Calculated properties

KSbS2 (space group No. 15), (001) surface plane, 11.9 Å film | r²SCAN | conduction band minimum below the vacuum level: 3.28 eV
BiS2 (space group C2/m), (001) surface, 4.4 Å film | DFT-LDA | conduction band minimum below the vacuum level: 4.21 eV
AuSe, (010) surface slab, about 8 Å thick, with Ag for the outermost Au | GGA-PBEsol | conduction band minimum below the vacuum level: 4.36 eV
CuPt-ordered Ga2PAs, (11-20) surface plane, 4.0 Å film | GGA-PBE | conduction band minimum below the vacuum level: 3.65 eV